Computed values

According to GGA-PBEsol, a neutral Ni antisite on the Ge site (Ni_Ge) (next to 3 Ge, 2 Ni, 1 Pt and 3 Zr) in Zr₂PtNiGe₄ in Pm (32-site supercell) has an electronic DOS in a window of about ±0.4 eV centered on the Fermi energy of 0.477 states/eV per atom.